Computed values

formula	space group	functional	result
Ba2UMg2As4	C2/m	r²SCAN+rVV10	normalized first moment of the occupied As 4s projected density of states about E_F -10.35 eV; 4p orbital population per As atom (occupied states) 4.5; normalized first moment of the occupied As 4p projected density of states about E_F -2.31 eV
monoclinic K2PbZrTe4 (potassium lead zirconium telluride)	P2/m	r²SCAN+rVV10 shifted to the HSE06 gap	calculated absorption onset energy minus bandgap 0.44 eV; optical absorption edge at 10 μm⁻¹ (direct transitions only) 1.77 eV; ideal solar cell efficiency η (thickness L = 0.5 μm, direct absorption) 16.9 %
triclinic C16H32CoN2O16P4	P-1	r²SCAN+rVV10	Curie–Weiss temperature -0.27 K
CdGeI4	C2/m	r²SCAN+rVV10	principal EFG component V_zz at the Cd site 0.26 ×10²¹ V/m²; EFG asymmetry parameter η at the Cd site 0.22; principal EFG component V_zz at the Ge site 0.42 ×10²¹ V/m²; EFG asymmetry parameter η at the Ge site 0.21; Ge quadrupolar coupling constant C_Q (absolute value) 1.99 MHz; highest-frequency Ge NQR line 0.331 MHz
Ce6MnSi2S14	P3	r2SCAN	electron effective mass for density of states calculations 5.8 m0; N_c at 300 K 3.5e+20 cm⁻³; separation between the lowest conduction band and the next one of the same spin 0.00 eV; spin splitting between the conduction band edges 0.26 eV; hole DOS mass m_dh 24 m0; effective density of states for holes at T = 300 K 3e+21 cm⁻³
orthorhombic C4H6AgN3O5	Pnma	r²SCAN+rVV10	bulk modulus B_0 26 GPa
Bi2TeS2	R-3m	r²SCAN shifted to the HSE06 gap with spin–orbit coupling	calculated absorption onset energy minus bandgap 0.05 eV; optical absorption edge at 10 μm⁻¹ (direct transitions only) 1.25 eV; coefficient of direct absorption for 589 nm light 56 per μm; ideal solar cell efficiency η (thickness L = 0.5 μm, direct absorption) 22.4 %
tetragonal Ca-Mg-Zn-Ga compound Ca2MgZn3Ga4	P-4m2	r2SCAN	d_NN(Zn–Ga) 2.46 Å; d_NN(Mg–Ga) 2.66 Å; d_NN(Ca–Zn) 3.18 Å
monoclinic RbSrNbS4 (rubidium strontium niobium sulfide)	P21/m	r²SCAN+rVV10	CBM effective mass 1.40 m0
tetragonal Co-Ni compound CoNi4	I4/m	r2SCAN	volume 10.5 Å³ per atom
tetragonal ReAlSi (rhenium aluminum silicide)	P4/nmm	r²SCAN shifted to the HSE06 gap	static index of refraction (electronic only) 3.95; electronic contribution to the dielectric constant 15.6; refractive index at 589 nm 4.41; long-wavelength birefringence 0.237; birefringence (λ = 589 nm) 0.561; optical absorption edge at 1 μm⁻¹ (direct transitions only) 1.66 eV
monoclinic AuBaSbTe3	P21/m	r²SCAN+rVV10	calculated band gap 0.47 eV